First-principles data

According to r²SCAN, Y₆Ge₃Se₂S (C2/m, no. 12) has a N(E_F) of 0.14 per eV per atom. According to r²SCAN, La₂Pt₂GeAs (P-6m2, no. 187) has a N(E_F) of 0.48 per eV per atom. According to r²SCAN, Nb₅VRu₄ (P4/mmm, no. 123) has a N(E_F) of 0.96 per eV per atom. According to r²SCAN, SrNiRhGe₂ (I-4m2, no. 119) has a N(E_F) of 0.52 per eV per atom. At the r²SCAN level, Ba2Zn7In (P-4m2) shows a N(E_F) of 0.70 per eV per atom. At the r²SCAN level, CuSc6S4 (Cmcm) shows a N(E_F) of 0.52 per eV per atom. According to r²SCAN, half-Heusler MgCuSb (F-43m, no. 216) has a N(E_F) of 0.11 per eV per atom. According to r²SCAN, Ca₃Pd₂Zn₇ (R-3m, no. 166) has a N(E_F) of 0.48 per eV per atom. According to r²SCAN, Ba₂Mg₃In₅ (P-4m2, no. 115) has a N(E_F) of 0.39 per eV per atom. At the r²SCAN level, Y₄CuZn₂Ga (R-3m, no. 166) shows a N(E_F) of 0.77 per eV per atom. At the r²SCAN level, Y₆Zn₅Al (Cmmm, no. 65) shows a N(E_F) of 0.86 per eV per atom. At the r²SCAN level, Ba2LaAg6 (P6/mmm) shows a N(E_F) of 0.67 per eV per atom. At the r²SCAN level, Ru₄Ga₃Sn (P4/mmm, no. 123) shows a N(E_F) of 0.78 per eV per atom. At the r²SCAN level, Nb₂V₄C₃P₃ (C2/c, no. 15) shows a N(E_F) of 0.43 per eV per atom. According to r²SCAN+rVV10, Y₅Bi₃ (P6₃/mcm, no. 193) has a N(E_F) of 0.61 per eV per atom. At the r²SCAN level, SrIr₂Al₃ (Cmcm, no. 63) shows a N(E_F) of 0.37 per eV per atom.